{"compound": "Co3Al2B2", "space_group": "Cmmm", "method": "r²SCAN", "calculated bandgap [eV]": 0.0}